Task: estimate the r²SCAN result for the CsCl-type RuSi(110) / 7 atomic planes of Ta-terminated rock-salt TaN(111) / CsCl-type RuSi(110) junction (listed from the bottom up, matched at 8:11:8 surface cells, strained by up to 3.6%, each crystal's close-packed rows turned from the last one's by 8° then 8°) (remark: this method missed its lab check; an idealized interface).
Answer: work of adhesion at the upper TaN/RuSi interface 4.14 J/m^2

Q: What does RPBE give for the coincidence interface of Mo(110) with Si-terminated 3C-SiC(111) (surface cell ratio 6:5, misorientation 19.5°, ε1 = 2.3% and ε2 = 0.2% in SiC) (remark: the same calculation in r2SCAN missed its lab check; an idealized interface; its electronic or magnetic state is unsure)?
A: The work of adhesion is 3.32 J/m^2 and the interfacial work of separation, each face keeping its own interfacial atoms is 3.70 J/m^2.

Task: estimate the RPBE result for two CsCl-type NiAl(110) crystals separated by 7 atomic planes of rock-salt TaN(111) with Ta termination (bottom-up layer order, 8:11:8 surface meshes in the common cell, largest strain 2.4%, in-plane misorientation of close-packed rows 8° between layers 1 and 2 and 8° between layers 2 and 3) (remark: the same calculation in r2SCAN missed its lab check; an idealized interface).
Answer: work of adhesion at the upper TaN/NiAl interface 3.42 J/m^2

Q: What does r²SCAN give for the MnP-type NiSi(010) / 4 atomic planes of hcp Ru(0001) / MnP-type NiSi(010) junction (bottom-up layer order, 3:13:3 surface meshes in the common cell, largest strain 2.8%, in-plane misorientation of close-packed rows 3° between layers 1 and 2 and 3° between layers 2 and 3) (remark: this method missed its lab check; an idealized interface; a lower structure may exist)?
A: The W_ad of the Ru/upper NiSi interface is 4.18 J/m^2.

Q: What does GGA-PBEsol give for the Si-terminated fluorite CoSi2(111) / MnP-type NiSi(010) junction (stacking from bottom to top, 9:4 coincidence cell, strain ≤ 2.3%, close-packed rows rotated by 14° from one crystal to the next) (remark: the same calculation in r2SCAN missed its lab check; an idealized interface)?
A: The adhesion work W_a of NiSi on underlying CoSi₂ is 2.72 J/m^2.

Q: What does GGA-PBEsol give for the CsCl-type RuAl(110) / Si-terminated fluorite CoSi2(111) junction (listed from the bottom up, strained by up to 2.1%, each crystal's close-packed rows turned from the last one's by 9°) (remark: the same calculation in r2SCAN missed its lab check; an idealized interface)?
A: The adhesion work W_a of CoSi₂ on underlying RuAl is 3.49 J/m^2.

Task: estimate the r²SCAN result for the coincidence interface of RuAl(110) with N-terminated TiN(111) (surface cell ratio 13:21, misorientation 11.3°, ε1 = 1.7% and ε2 = -1.2% in TiN) (remark: this method missed its lab check; an idealized interface).
Answer: work of adhesion 2.64 J/m^2

Q: What does RPBE give for the rock-salt TiN(001) / hcp Ru(0001) junction (listed from the bottom up, matched at 11:16 surface cells, strained by up to 1.5%, each crystal's close-packed rows turned from the last one's by 4°) (remark: the same calculation in r2SCAN missed its lab check; an idealized interface; a lower structure may exist)?
A: The work of adhesion W_ad of the TiN (lower)/Ru (upper) interface is 1.36 J/m^2.

Task: estimate the GGA-PBEsol result for the coincidence interface of Mo(110) with bcc Ta(110) (9:8 lattice match, 19.5° rotation, strains of 1.1% and 1.1% in Ta) (remark: the same calculation in r2SCAN missed its lab check; an idealized interface; a lower structure may exist; an atom of the conductor has entered the other material).
Answer: work of adhesion 5.13 J/m^2 and interfacial work of separation, each face keeping its own interfacial atoms 5.44 J/m^2

Q: What does r2SCAN+rVV10 give for the coincidence interface of Ir(111) with TiN(001) (matched at 16:11 surface cells, rotated by 4.3°, TiN strained by 3.6% and 0.3%) (remark: the same calculation in r2SCAN missed its lab check; an idealized interface; the partner is strained, as a thick film wouldn't be; a lower structure may exist)?
A: The work of adhesion is 2.81 J/m^2.

Q: What does r²SCAN give for the fcc Cu(111) / fluorite PtAl2(110) junction (stacking from bottom to top, 14:3 coincidence cell, strain ≤ 2.4%, close-packed rows rotated by 4° from one crystal to the next) (remark: this method missed its lab check; an idealized interface)?
A: The work of adhesion between the lower Cu and the upper PtAl₂ is 2.57 J/m^2.

Q: What does RPBE give for the Rh/Ti/Rh via interface, fcc Rh(111) on both sides, with 7 atomic planes of hcp Ti(0001) (stack listed bottom to top, 16:13:16 surface unit cells, maximum strain 1%, twist between close-packed rows of successive crystals 14° then 14°, leads twinned) (remark: the same calculation in r2SCAN missed its lab check; an idealized interface)?
A: The thermodynamic work of adhesion, Ti/upper Rh interface is 4.70 J/m^2.

Q: What does r²SCAN give for the fcc Cu(001) / Al-terminated CsCl-type NiAl(001) junction (stacking from bottom to top, 5:4 coincidence cell, strain ≤ 0.7%, close-packed rows rotated by 27° from one crystal to the next) (remark: this method missed its lab check; an idealized interface)?
A: The work of adhesion between the lower Cu and the upper NiAl is 2.87 J/m^2.

Task: estimate the r²SCAN result for the fcc Cu(111) / 4 atomic planes of bcc Mo(110) / fcc Cu(111) junction (listed from the bottom up, matched at 10:8:10 surface cells, strained by up to 1.1%, each crystal's close-packed rows turned from the last one's by 6° then 6°, the two leads aligned) (remark: this method missed its lab check; an idealized interface).
Answer: thermodynamic work of adhesion, Mo/upper Cu interface 3.59 J/m^2

Q: What does r²SCAN give for the rock-salt TiN(001) / C11b MoSi2(110) junction (stacking from bottom to top, 12:6 coincidence cell, strain ≤ 2%, close-packed rows rotated by 3° from one crystal to the next) (remark: this method missed its lab check; an idealized interface)?
A: The adhesion work W_a of MoSi₂ on underlying TiN is 1.22 J/m^2.

Task: estimate the r²SCAN result for the fcc/C49 interface with Cu(111) ∥ ZrSi₂(001) (stacking from bottom to top, 19:4 coincidence cell, strain ≤ 2.4%, close-packed rows rotated by 1° from one crystal to the next) (remark: this method missed its lab check; an idealized interface).
Answer: work of adhesion between the lower Cu and the upper ZrSi₂ 2.31 J/m^2

Task: estimate the GGA-PBEsol result for the fcc Cu(111) / Al2Mo-terminated R-3c Al5Mo(0001) junction (stacking from bottom to top, 4:1 coincidence cell, strain ≤ 1.6%, close-packed rows rotated by 28° from one crystal to the next) (remark: the same calculation in r2SCAN missed its lab check; an idealized interface).
Answer: work of adhesion between the lower Cu and the upper Al₅Mo 3.12 J/m^2

Q: What does RPBE give for the rock-salt ZrN(001) / fcc Cu(111) junction (listed from the bottom up, matched at 8:15 surface cells, strained by up to 1.3%, close-packed rows parallel) (remark: the same calculation in r2SCAN missed its lab check; an idealized interface)?
A: The work of adhesion W_ad of the ZrN (lower)/Cu (upper) interface is 0.95 J/m^2.

Task: estimate the r2SCAN+rVV10 result for the fcc Ir(111) / one sheet of 2H-MoS2 / fcc Ir(111) junction (listed from the bottom up, matched at 4:3:4 surface cells, strained by up to 0.7%, each crystal's close-packed rows turned from the last one's by 30° then 30°, the two leads aligned, taking the sheet's zigzag rows) (remark: the same calculation in r2SCAN missed its lab check; an idealized interface).
Answer: work of adhesion (between the 2H-MoS2 and the upper Ir) 1.55 J/m²

Task: estimate the GGA-PBEsol result for the Ta (bcc)/Cu (fcc) heterojunction with (110)/(111) interface planes (stacking from bottom to top, 10:14 coincidence cell, strain ≤ 1.6%, close-packed rows rotated by 9° from one crystal to the next) (remark: the same calculation in r2SCAN missed its lab check; an idealized interface).
Answer: work of adhesion between lower tantalum and upper copper 3.65 J/m^2

Q: What does RPBE give for the bcc W(110) / D022 Al3Nb(112) junction (stacking listed from the bottom, 12:3 coincidence supercell, up to 1% strain, close-packed rows aligned) (remark: the same calculation in r2SCAN missed its lab check; an idealized interface)?
A: The work of adhesion between the lower W and the upper Al₃Nb is 3.83 J/m^2.

Task: estimate the r²SCAN result for the W-terminated WC-type WC(0001) / fcc Cu(111) junction (stacking from bottom to top, 3:4 coincidence cell, strain ≤ 0.1%, close-packed rows rotated by 30° from one crystal to the next) (remark: this method missed its lab check; an idealized interface).
Answer: work of adhesion W_ad of the WC (lower)/Cu (upper) interface 3.44 J/m^2

Task: estimate the RPBE result for the hcp Ru(0001) / 12 atomic planes of O-terminated rutile RuO2(100) / hcp Ru(0001) junction (listed from the bottom up, matched at 12:5:12 surface cells, strained by up to 3%, close-packed rows parallel) (remark: the same calculation in r2SCAN missed its lab check; an idealized interface; a layer is distorted or partly rebuilt; a lower structure may exist).
Answer: work of adhesion per unit area of the upper Ru to the RuO₂ 1.53 J/m^2

Q: What does r²SCAN give for the N-terminated rock-salt TaN(111) / C54 TiSi2(001) junction (bottom first and top last, 7:3 matched surface cells, strain ε_max = 0.3%, close-packed directions offset by 18° from each crystal to the one above, unit cell with a shortest and c longest) (remark: this method missed its lab check; an idealized interface)?
A: The adhesion work W_a of TiSi₂ on underlying TaN is 1.40 J/m^2.